First-principles data

gaseous RhH3F3; ωB97X-D3(BJ) (remark: a species has a lower, rearranged form); μ_tot 3.69 D
gaseous RuH(PhEt)(CH3), PhEt: ethylbenzene; ωB97X-D3(BJ); μ_tot 3.03 D